Simulation summary

Within r2SCAN+rVV10 shifted to the HSE06 gap, the rubidium cadmium zinc phosphide Rb2CdZnP2 [P-6m2, No. 187] is found to have a refractive index at 589 nm (across c) of 3.23 and a refractive index at 589 nm (along c) of 2.32.